Simulation summary

RbTlSO4 (Cmcm); r2SCAN; E_form: -1.7 eV per atom